Calculated properties

orthorhombic Nb2Mo3Si10 (Fmmm, No. 69) by DFT (r2SCAN) → density of electronic states g(E) within roughly 0.4 eV on either side of the Fermi level 0.229 states/eV per atom
AuCoS2 (P63/mmc), (11-20) surface, 8.3 Å film by DFT (LDA) (remark: doubtful: it includes the strain energy of another functional's geometry) → surface energy σ 1.24 J m⁻²
RbAlS2 (Ama2) by hybrid DFT (HSE06) → formation enthalpy -1.43 eV atom⁻¹
tetragonal V2RhGa (I4/mmm, No. 139), (100) facet, 8.2 Å film by HSEsol → density of electronic states g(E) within roughly 0.2 eV on either side of the Fermi level 0.529 states/eV per atom
rhombohedral TaNb4VN6 (R3, No. 146), titanium substituting for vanadium, 1 in 4 by DFT (r2SCAN) → lattice constant a 5.100 Å, cell parameter along the c axis 16.55 Å, average of the 6 shortest interatomic distances from the doping site 2.185 Å, relative change in volume per atom 0.311 %
triclinic In2SiS3 (P-1, No. 2), 2D form, 2 layers by DFT (LDA) → electron affinity 3.06 eV
cubic C (carbon) (Fd-3m, No. 227), chlorine on a lattice site, 1 in 54 by DFT (PBEsol) → computed largest energy gap near the Fermi level 1.842 eV, computed energy separation between the highest filled and lowest empty states 0.000 eV [expt.: C (diamond, Fd-3m): band gap = 5.47 eV (undoped)]
HgPF6Br, 2D form by DFT (PBEsol) (remark: doubtful) → electron affinity 7.40 eV
rhombohedral SrLa2ZrO6 (R3, No. 146) by GW (G0W0@r2SCAN) → computed largest energy gap near the Fermi level 5.767 eV, computed energy separation between the highest filled and lowest empty states 5.767 eV
trigonal Cd6STe5 (P3m1, No. 156), neutral cadmium vacancy defect (site 4 of 6), 36-atom cell by DFT (LDA) (remark: doubtful) → net spin magnetization integrated over the cell 0.221 Bohr magnetons, max. atomic spin moment ms 0.057 Bohr magnetons
tetragonal MgY2In9 (P4/mmm, No. 123), neutral yttrium-on-indium antisite defect (site 1 of 4), 24-atom cell by WC → density of electronic states g(E) within roughly 0.4 eV on either side of the Fermi level 0.506 states/eV per atom
ZnPS3, sheet by DFT (LDA) → electron affinity 3.64 eV
orthorhombic ordered Cd0.5Zn0.5O (Cmc2_1, No. 36), (010) facet, 19.0 Å film by DFT (r2SCAN) → surface energy σ 1.25 J m⁻²
orthorhombic Li3PS2O2 (Fmm2, No. 42) by DFT (PBEsol) → highest Γ-point phonon frequency of the simulation cell 990.7 cm-1
tetragonal TiIrCoGe (I-4m2, No. 119), (100) facet, 9.6 Å film by DFT (r2SCAN) → mean nearest-neighbour distance 2.448 Å, slab thickness between the outermost nuclei 8.207 Å, separation of the closest pair of atoms 2.196 Å
CoNi2 (P-3m1), (0001) surface, 18.0 Å film by r2SCAN-L → density of electronic states g(E) within roughly 0.2 eV on either side of the Fermi level 1.115 states/eV per atom, spin polarization near EF -73.36 %, max. atomic spin moment ms 1.783 Bohr magnetons
tetragonal YCo2Si2 (I4/mmm, No. 139), (100) facet, 5.7 Å film by HISS (remark: doubtful: it includes the strain energy of another functional's geometry) → surface energy σ 2.66 J m⁻²
tetragonal Ba4GeP (P4/mmm, No. 123), neutral barium vacancy defect, 24-atom cell, from the pure elements by WC (remark: doubtful: it includes the strain energy of another functional's geometry) → energy of formation -0.03 eV
trigonal Sc3InAl2N6 (P-3m1, No. 164), neutral aluminum vacancy defect, 48-atom cell by DFT (PBEsol) (remark: doubtful: the moment doesn't fit the electron count, so bands are partly filled on this k-mesh) → computed largest energy gap near the Fermi level 1.222 eV, computed energy separation between the highest filled and lowest empty states 0.000 eV
trigonal TiWN2 (P3m1, No. 156), (11-20) facet, 6.1 Å film by HSEsol → density of electronic states g(E) within roughly 0.2 eV on either side of the Fermi level 0.295 states/eV per atom
orthorhombic La5Ge2Sb (Fmmm, No. 69), neutral antimony vacancy defect, 32-atom cell, from the pure elements by SOGGA (remark: doubtful: it includes the strain energy of another functional's geometry) → energy of formation 3.84 eV
trigonal ordered Sn0.5Ge0.5Se (P3m1, No. 156), neutral germanium-on-tin antisite defect (site 2 of 3), 36-atom cell by PBE0 → computed largest energy gap near the Fermi level 1.142 eV, computed energy separation between the highest filled and lowest empty states 1.142 eV
tetragonal V3Mo2Pd (P4/mmm, No. 123) by DFT (PBEsol) → formation enthalpy -0.11 eV atom⁻¹
FeSn2 (Fmmm) by r2SCAN+rVV10 → density of electronic states g(E) within roughly 0.4 eV on either side of the Fermi level 0.407 states/eV per atom, max. atomic spin moment ms 2.514 Bohr magnetons [expt.: FeSn2 (C16 (CuAl2 type), I4/mcm): ordered moment = 1.64 μB (for Fe, 5 K)]
orthorhombic GaAl6N7 (Imm2, No. 44), silicon substituting for aluminum (site 3 of 3), 8.33% Si by hybrid DFT (HSE06) → computed largest energy gap near the Fermi level 4.214 eV, computed energy separation between the highest filled and lowest empty states 0.000 eV
orthorhombic ZrMnGe (Pnma, No. 62), (010) facet, 5.6 Å film by DFT (r2SCAN) → electron work function 4.13 eV
monoclinic IrNi3B2 (C2/m, No. 12), (001) facet, 12.0 Å film by SevenNet-l3i5 (machine-learned potential) → surface energy σ 2.15 J m⁻²
chalcopyrite cadmium germanium arsenide, lutetium substituting for cadmium, 1 in 8 by DFT (PBEsol) → computed energy separation between the highest filled and lowest empty states 0.000 eV
tetragonal CrMn2Si (P4/mmm, No. 123) by hybrid DFT (HSE06) (remark: doubtful: a missing or small moment may come from starting with too little spin, or none) → density of electronic states g(E) within roughly 0.4 eV on either side of the Fermi level 0.246 states/eV per atom
Cu2NiSnO4 (P2/m) by DFT (LDA) → max. atomic spin moment ms 1.467 Bohr magnetons
CsAuTe (Pmma), neutral Cs-on-Au antisite, 24-atom cell by hybrid DFT (HSE06) → average outward displacement of the defect's nearest neighbors 0.088 Å, displacement d_max of the most displaced host atom 0.882 Å
hexagonal TaZn3 (P6_3/mmc, No. 194), (0001) facet, 6.7 Å film by hybrid DFT (HSE06) (remark: doubtful: it includes the strain energy of another functional's geometry) → surface energy σ 1.97 J m⁻²